Computed values

tetragonal MoAgPt (I4mm); hybrid DFT (HSE06); average DOS within approximately ±0.2 eV of the Fermi level: 0.458 states/eV per atom; average v<sub>F</sub>: 6.277 10⁵ m/s